DFT results

At the WC level, the (112̄0) surface plane of AsAuSr in #187 (8.9 Å film) shows a conduction band minimum below the vacuum level of 3.0 eV.
At the HSE06 hybrid DFT level, the (001) surface plane of monoclinic GeMnO₃ (5.2 Å film) (remark: not the ground state) shows a conduction band minimum below the vacuum level of 3.2 eV.